First-principles data

Compound & System & Theory & Remark & Isotropic ⁶⁹Ga hyperfine coupling a [MHz] & Axial ⁶⁹Ga hyperfine coupling b (A∥ = a + 2b) [MHz] \\
\hline
hexagonal gallium mononitride & B substitutional on Ga next to a Cd substitutional on Ga, charge 0, spin 1/2, about C1 symmetry, nucleus: Ga with 4 N at 1.94 to 2.00 Å, 3.28 Å from the atom with the most spin & PBEsol on HSE06 geometries & the isotropic part lacks core polarization & -13.5 & 0.40 \\